When Ga3InN4 in #8 is calculated with derived from a search for surface states (r²SCAN+rVV10) (remark: may differ on a face or cut of like energy), the share of the crystal's semilocal gap that the face keeps is 49 %. When O4TiZn2 in #95 is calculated with derived from a search for surface states (r²SCAN) (remark: may differ on a face or cut of like energy), the share of the crystal's semilocal gap that the face keeps is 90 %. We ran derived from a search for surface states (r²SCAN) on TaSb3O7 in C2221 (remark: the crystal distorts in a learned potential) and found that its share of the crystal's semilocal gap that the face keeps is 100 %. When Cu2InBS4 in I-4 is calculated with derived from a search for surface states (r²SCAN), the share of the crystal's semilocal gap that the face keeps is 100 %. We ran derived from a search for surface states (r²SCAN) on wurtzite-kesterite Ag2S4SiZn and found that its share of the crystal's semilocal gap that the face keeps is 97 %. When AgAl4Cu3Se8 in #1 is calculated with derived from a search for surface states (r²SCAN+rVV10) (remark: may differ on a face or cut of like energy), the share of the crystal's semilocal gap that the face keeps is 100 %. When 14H-CSi is calculated with derived from a search for surface states (r²SCAN) (remark: may differ on a face or cut of like energy), the share of the crystal's semilocal gap that the face keeps is 46 %. When cubic AsGa is calculated with derived from a search for surface states (r²SCAN), the share of the crystal's semilocal gap that the face keeps is 100 %.